DFT results

1. Cd₃Zn₄Se₇ (space group R3, #146), Cu at the Cd position (CuCd), 1-in-6 replacement: PBEsol (remark: doubtful) total magnetic moment per cell 0.341 Bohr magnetons, maximum spin magnetic moment on a single atom 0.086 Bohr magnetons
2. GaAl5As3Sb3 (space group Pm), neutral Sb vacancy (site 3 of 3), 24-atom cell: PBEsol (remark: doubtful) total magnetic moment per cell 0.459 Bohr magnetons, maximum spin magnetic moment on a single atom 0.050 Bohr magnetons
3. chalcopyrite MgSiP₂, Nb at the Mg position (NbMg), 1-in-10 replacement: vdW-DF-cx total magnetic moment per cell 1.069 Bohr magnetons, maximum spin magnetic moment on a single atom 0.682 Bohr magnetons
4. Ga₆AlN₇ (space group I4̄m2, #119), C at the N position (CN) (site 2 of 4), 7.14% C doping: PBEsol (remark: doubtful) total magnetic moment per cell 0.400 Bohr magnetons, maximum spin magnetic moment on a single atom 0.157 Bohr magnetons
5. Sr₃CaO₄ (space group Pm3̄m, #221), N at the O position (NO) (next to 6 Sr), 1-in-16 replacement: N12 total magnetic moment per cell 1 Bohr magnetons, maximum spin magnetic moment on a single atom 0.605 Bohr magnetons
6. RbKAgP (space group P2₁/m, #11), neutral K monovacancy (VK), 32-atom host supercell: HSE06 total magnetic moment per cell 1 Bohr magnetons, maximum spin magnetic moment on a single atom 0.095 Bohr magnetons
7. Mg2Zn5S6Se (space group R3m), Cu substituting for Zn (site 5 of 5), 1 in 15: PBEsol (remark: doubtful) total magnetic moment per cell 0.164 Bohr magnetons, maximum spin magnetic moment on a single atom 0.056 Bohr magnetons
8. V₂Sn₂S₅Se₃ (space group Pm, #6), As at the Se position (As_Se) (site 2 of 3), 1-in-6 replacement: rVV10 total magnetic moment per cell 3.715 Bohr magnetons, maximum spin magnetic moment on a single atom 1.042 Bohr magnetons
9. U₂N₂Te (space group I4/mmm, #139), S at the N position (SN), 1-in-10 replacement: HISS total magnetic moment per cell 21 Bohr magnetons, maximum spin magnetic moment on a single atom 1.638 Bohr magnetons
10. delta-GaSe, Cd at the Ga position (CdGa) (site 2 of 4), 12.5% Cd doping: r2SCAN+D3(BJ) (remark: doubtful) total magnetic moment per cell 0.156 Bohr magnetons, maximum spin magnetic moment on a single atom 0.121 Bohr magnetons
11. Y₂CuS₂Te₂O₁₄ (space group P1̄, #2), Al at the S position (AlS), 1-in-6 replacement: r²SCAN total magnetic moment per cell 0.000 Bohr magnetons, maximum spin magnetic moment on a single atom 0.000 Bohr magnetons
12. CsAgSnCl₆ (space group P312, #149), neutral Cl monovacancy (VCl), 27-atom host supercell: PBEsol total magnetic moment per cell 1 Bohr magnetons, maximum spin magnetic moment on a single atom 0.227 Bohr magnetons
13. HfVF6 (space group Fm-3m), Cl substituting for F, 4.17% Cl: optB88-vdW total magnetic moment per cell 12 Bohr magnetons, maximum spin magnetic moment on a single atom 2.679 Bohr magnetons
14. α-Al2O3 (space group R-3c), Cu substituting for Al, 1 in 16: PBEsol total magnetic moment per cell 1.999 Bohr magnetons, maximum spin magnetic moment on a single atom 0.890 Bohr magnetons
15. cubic ZnSe, Si at the Se position (SiSe), 1-in-16 replacement: r²SCAN total magnetic moment per cell 2 Bohr magnetons, maximum spin magnetic moment on a single atom 0.475 Bohr magnetons
16. NbNi2 (space group Fd-3m), Hf substituting for Nb, 1 in 8: WC (remark: doubtful) total magnetic moment per cell 2.284 Bohr magnetons
17. Zn₂In₃AlO₈ (space group R3̄m, #166), Pb at the In position (PbIn), 1-in-6 replacement: N12 (remark: doubtful) total magnetic moment per cell 0.001 Bohr magnetons, maximum spin magnetic moment on a single atom 0.000 Bohr magnetons
18. Ba₃HfSn₂O₉ (space group P3̄m1, #164), Bi at the Sn position (BiSn), 25% Bi doping: TASK (remark: doubtful) total magnetic moment per cell 0.441 Bohr magnetons, maximum spin magnetic moment on a single atom 0.093 Bohr magnetons
19. Ag₂TeS₃ (space group Cc, #9), Mn at the Ag position (MnAg) (site 1 of 2), 1-in-12 replacement: PBEsol (remark: doubtful: it relaxed to a cell whose proportions differ from the given one's by over 8%) total magnetic moment per cell 4 Bohr magnetons, maximum spin magnetic moment on a single atom 3.771 Bohr magnetons
20. CaIrO3-type MgSiO₃, As at the Mg position (AsMg), 1-in-6 replacement: r2SCAN+rVV10 total magnetic moment per cell 1 Bohr magnetons, maximum spin magnetic moment on a single atom 0.275 Bohr magnetons
21. TiO2-II (space group Pbcn), Mn substituting for Ti, 1 in 8: r²SCAN total magnetic moment per cell 3 Bohr magnetons, maximum spin magnetic moment on a single atom 2.612 Bohr magnetons
22. BaFeS₂O₈ (space group P3̄, #147), neutral Fe self-interstitial (Feᵢ), 36-atom host supercell: r2SCAN+rVV10 total magnetic moment per cell 16 Bohr magnetons, maximum spin magnetic moment on a single atom 3.553 Bohr magnetons
23. alpha-BiFeO₃, Be at the Fe position (BeFe), 1-in-8 replacement: PBEsol total magnetic moment per cell 4 Bohr magnetons, maximum spin magnetic moment on a single atom 3.507 Bohr magnetons
24. RbLaSiC₄N₈ (space group I4̄, #82), neutral C monovacancy (VC), 30-atom host supercell: r2SCAN+rVV10 total magnetic moment per cell 2 Bohr magnetons, maximum spin magnetic moment on a single atom 0.652 Bohr magnetons
25. NaScBi₂O₆ (space group R3, #146), Te at the Bi position (TeBi) (site 1 of 2), 25% Te doping: PBEsol (remark: doubtful) total magnetic moment per cell 0.996 Bohr magnetons, maximum spin magnetic moment on a single atom 0.144 Bohr magnetons
26. CsKPdH₄ (space group I4̄m2, #119), Sr at the Cs position (SrCs), 1-in-4 replacement: PBEsol (remark: doubtful) total magnetic moment per cell 0.183 Bohr magnetons, maximum spin magnetic moment on a single atom 0.009 Bohr magnetons
27. Ba₂InGaO₅ (space group Ima2, #46), Hg at the Ga position (HgGa), 1-in-4 replacement: r²SCAN (remark: doubtful: the moment doesn't fit the electron count, so bands are partly filled on this k-mesh) total magnetic moment per cell 0.778 Bohr magnetons, maximum spin magnetic moment on a single atom 0.071 Bohr magnetons
28. InSnVBr₆ (space group P312, #149), Cl at the Br position (Cl_Br), 1-in-18 replacement: r2SCAN+D3(BJ)-ATM total magnetic moment per cell 6 Bohr magnetons, maximum spin magnetic moment on a single atom 2.296 Bohr magnetons
29. Rb₂PtAs₂ (space group C2/c, #15), neutral Li interstitial (Liᵢ), 30-atom host supercell: PBEsol total magnetic moment per cell 1 Bohr magnetons, maximum spin magnetic moment on a single atom 0.131 Bohr magnetons
30. Mg₄Cd₄S₂AsTe₅ (space group P2, #3), intermediate pair: PBEsol (remark: doubtful: the moment doesn't fit the electron count, so bands are partly filled on this k-mesh) total magnetic moment per cell 1.778 Bohr magnetons, maximum spin magnetic moment on a single atom 0.319 Bohr magnetons
31. In₄GaAl₃N₈ (space group Cm, #8), neutral Al monovacancy (VAl) (site 2 of 3), 32-atom host supercell: SCAN+rVV10 (remark: doubtful: the cell, or its vacuum, may be too small for this result) total magnetic moment per cell 0.999 Bohr magnetons, maximum spin magnetic moment on a single atom 0.574 Bohr magnetons
32. Mg₂TiO₄ (space group P4₁22, #91), Bi at the Mg position (BiMg) (6-fold site), 1-in-8 replacement: PBEsol+SOC total magnetic moment per cell 0.998 Bohr magnetons, maximum spin magnetic moment on a single atom 0.594 Bohr magnetons, largest single-atom μ_orb (magnitude) 0.034 Bohr magnetons